Calculated properties

With r2SCAN+rVV10, we obtain for the ligand transfer F* + SiCl4 → Cl* + SiFCl3, which hands Cl to a top Ga atom (originally bonded to 5 F; already with 1 Cl in place of as many F) on GaF₃(011̄2) slab at its fivefold-coordinated site (2.01 nm² cell) (remark: other bonds change too; the saddle covers only a later part of the step) a chlorine-gallium distance in the transition-state geometry, for the bond that forms of 2.33 angstrom, a silicon-fluorine distance in the transition-state geometry, for the bond that forms of 1.67 angstrom, a Si-Cl separation at the saddle point (bond broken in the reaction) of 2.54 angstrom, a F-Ga separation at the saddle point (bond broken in the reaction) of 1.95 angstrom and an ω_imag at the TS, lower bound on its absolute value of 87 cm-1.